Calculated properties

Nb4WMo5 (P4/mmm), (110) surface, 6.8 Å film
functional: GGA-PBEsol
work function: 4.69 eV